First-principles data

Crystal	Space group	Case	Theory	Remark	Surface energy per unit area [J/m2]
AgCdAsS$_3$ (201)	P4$_3$22	-	r²SCAN	perhaps lowered by a distortion	0.31
Sc$_2$GeO$_5$ (102)	Pnma	-	r²SCAN	-	1.03
PbCd$_5$O$_4$(BO$_3$)$_2$ (010)	Pnma	-	r²SCAN	-	0.86
KPb$_{12}$MoS$_{14}$ (01$\bar{1}$2)	R$\bar{3}$	-	r2SCAN+rVV10	-	0.46
Ti$_3$Os$_5$Ge$_2$ (100)	P4/mbm	-	r²SCAN	-	1.52
SrCoGa6	P4/mmm	(111) surface, no spin	r²SCAN	-	1.09
Cd$_2$Al$_2$Te$_5$ (22$\bar{3}$)	C2	-	r2SCAN+rVV10	-	0.48
Ac$_3$IrC$_4$ (20$\bar{1}$)	C2/m	-	r2SCAN+rVV10	-	1.22
V$_2$W (111)	Fmmm	-	r²SCAN	-	3.19
CaPd$_4$Al (001)	P4/mmm	-	r²SCAN	-	1.20
Cu4S3	R-3m	(01-15) surface	r²SCAN	-	0.36
Fe(NO$_3$)$_2$ (100)	C2/c	-	r2SCAN+U+rVV10	-	0.28
NbPS	Immm	(001) surface	r2SCAN+rVV10	-	0.81
ordered In$_{0.2}$Al$_{0.8}$Sb (152)	Imm2	-	r2SCAN+rVV10	-	0.71
Mo3Ga3Si2As	C2	(13-1) surface	r2SCAN+rVV10	-	2.03
CaTbAlTe$_4$ (101)	Pnma	-	r2SCAN+rVV10	-	0.51